Compound & Symmetry & Functional & Remark & Result \\
\hline
NiOs$_{2}$U & P4/mmm & r²SCAN & - & elongation of the Wulff shape 1.02; flatness of the equilibrium crystal shape 1; largest {hkl} Wulff area fraction 37 %; ⟨γ⟩_Wulff 2.482 J/m²; formation energy E$_{f}$ of 5 nm NPs 0.105 eV/atom; sphericity of the Wulff shape 0.97 \\
IrLa$_{6}$O$_{12}$ & R-3 & r²SCAN & - & elongation of the Wulff shape 1; flatness of the equilibrium crystal shape 1.08; largest {hkl} Wulff area fraction 64 %; ⟨γ⟩_Wulff 0.787 J/m²; formation energy E$_{f}$ of 5 nm NPs -3.023 eV/atom; sphericity of the Wulff shape 0.87 \\
GeSe$_{3}$ & P2$_{1}$/m & r²SCAN+rVV10 & - & elongation of the Wulff shape 1.04; flatness of the equilibrium crystal shape 1.12; largest {hkl} Wulff area fraction 25 %; ⟨γ⟩_Wulff 0.25 J/m²; formation energy E$_{f}$ of 5 nm NPs -0.001 eV/atom; sphericity of the Wulff shape 0.90 \\
CN$_{3}$Zr$_{4}$ & R-3m & r²SCAN & - & elongation of the Wulff shape 1; flatness of the equilibrium crystal shape 1; largest {hkl} Wulff area fraction 96 %; ⟨γ⟩_Wulff 1.633 J/m²; formation energy E$_{f}$ of 5 nm NPs -1.545 eV/atom; sphericity of the Wulff shape 0.81 \\
bismuth oxyselenide (Bi$_{2}$O$_{2}$Se) & I4/mmm & r²SCAN+rVV10 & - & elongation of the Wulff shape 1; flatness of the equilibrium crystal shape 1.07; largest {hkl} Wulff area fraction 31 %; ⟨γ⟩_Wulff 0.676 J/m²; formation energy E$_{f}$ of 5 nm NPs -1.020 eV/atom; sphericity of the Wulff shape 0.97 \\
Gd$_{2}$O$_{4}$Sr & Pnma & r²SCAN+rVV10 & - & elongation of the Wulff shape 1.1; flatness of the equilibrium crystal shape 1.14; largest {hkl} Wulff area fraction 27 %; ⟨γ⟩_Wulff 1.316 J/m²; formation energy E$_{f}$ of 5 nm NPs -3.419 eV/atom; sphericity of the Wulff shape 0.94 \\
NbScSi & P4/nmm & r²SCAN & - & elongation of the Wulff shape 1; flatness of the equilibrium crystal shape 1.49; largest {hkl} Wulff area fraction 34 %; ⟨γ⟩_Wulff 1.656 J/m²; formation energy E$_{f}$ of 5 nm NPs -0.437 eV/atom; sphericity of the Wulff shape 0.90 \\
ferroelectric lithium tantalate & R3c & r²SCAN & - & elongation of the Wulff shape 1.03 \\
InSe$_{3}$Tb$_{4}$ & I4/mmm & r²SCAN+rVV10 & - & elongation of the Wulff shape 1.06; flatness of the equilibrium crystal shape 1; ⟨γ⟩_Wulff 0.84 J/m²; formation energy E$_{f}$ of 5 nm NPs -1.537 eV/atom; sphericity of the Wulff shape 0.82; relative area of the {001} form in the equilibrium morphology 28.7 % \\
TlErTe2 & R-3m & r²SCAN+rVV10 & - & elongation of the Wulff shape 1; flatness of the equilibrium crystal shape 1.49; ⟨γ⟩_Wulff 0.42 J/m²; formation energy E$_{f}$ of 5 nm NPs -1.096 eV/atom; sphericity of the Wulff shape 0.865 \\
HfSe & P-6m2 & r²SCAN & - & elongation of the Wulff shape 1; flatness of the equilibrium crystal shape 1.143; largest {hkl} Wulff area fraction 45 %; ⟨γ⟩_Wulff 1.49 J/m²; formation energy E$_{f}$ of 5 nm NPs -1.107 eV/atom; sphericity of the Wulff shape 0.96 \\
Cu2CdGeTe4 & I-42m & r²SCAN+rVV10 & - & elongation of the Wulff shape 1; flatness of the equilibrium crystal shape 1.138; ⟨γ⟩_Wulff 0.51 J/m²; formation energy E$_{f}$ of 5 nm NPs -0.086 eV/atom; sphericity of the Wulff shape 0.95 \\
copper titanate (CuTiO$_{3}$) & P2$_{1}$/c & r²SCAN & with most of the surface rearranged & elongation of the Wulff shape 1.15; flatness of the equilibrium crystal shape 1.146; largest {hkl} Wulff area fraction 37 %; ⟨γ⟩_Wulff 0.87 J/m²; formation energy E$_{f}$ of 5 nm NPs -2.134 eV/atom \\
AuGa & Pnma & r²SCAN & - & elongation of the Wulff shape 1.08; flatness of the equilibrium crystal shape 1.139; largest {hkl} Wulff area fraction 36 %; ⟨γ⟩_Wulff 0.82 J/m²; formation energy E$_{f}$ of 5 nm NPs -0.105 eV/atom; sphericity of the Wulff shape 0.95 \\
Hf2SnC MAX phase & P63/mmc & r²SCAN & - & elongation of the Wulff shape 1.17; flatness of the equilibrium crystal shape 1; largest {hkl} Wulff area fraction 42 %; ⟨γ⟩_Wulff 1.82 J/m²; formation energy E$_{f}$ of 5 nm NPs -0.582 eV/atom; sphericity of the Wulff shape 0.94 \\
NbSi & Cmcm & r²SCAN & - & elongation of the Wulff shape 1.22; flatness of the equilibrium crystal shape 1.056; largest {hkl} Wulff area fraction 81 %; ⟨γ⟩_Wulff 1.46 J/m²; formation energy E$_{f}$ of 5 nm NPs -0.414 eV/atom; sphericity of the Wulff shape 0.86 \\